Calculated properties

thermal ALD of CuAl2 on Al/Cu-terminated θ-CuAl2(101) from [CuI]3, then Al(CH3)2Cl, then H2, doses: 10 Pa for 2 s then 100 Pa for 10 s then 100 Pa for 10 s, with 5 s purges by a mean-field microkinetic model on RPBE//rev-vdW-DF2 (worse than guessing on published processes) (remark: this model missed its lab check; growth may be false or begin too cold, as the functionals may put it too far downhill; growth from the precursor alone may be false; saturation is unsure, as dense layers rebuild the surface; self-limited growth, off the film's composition, with solid C favoured; the amount may depend on the film's assumed reach; growth that counts as self-limited may still rise with the dose) -> net growth per cycle of aluminum at a deposition temperature of 300 °C 5.6 atoms/nm², net growth per cycle of copper at a deposition temperature of 300 °C 14 atoms/nm²
thermal ALD of ZrAl3 on Al-terminated D023-ZrAl3(110) from ZrI4, then Al(CH3CH(CH2)CH3)3, doses: 10 Pa for 2 s then 100 Pa for 10 s, with 5 s purges by a mean-field microkinetic model on optB88-vdW//rev-vdW-DF2 (worse than guessing on published processes) (remark: this model missed its lab check; the cycles deposit an excess of the co-reactant's metal, off the film's composition; the amount may depend on the film's assumed reach; the co-reactant alone keeps depositing its own metal) -> net growth per cycle of aluminum at a deposition temperature of 300 °C 720000 atoms/nm², net growth per cycle of zirconium at a deposition temperature of 300 °C 7.5 atoms/nm², net growth per cycle of aluminum at a deposition temperature of 400 °C 7.2e+06 atoms/nm², net growth per cycle of zirconium at a deposition temperature of 400 °C 7.7 atoms/nm²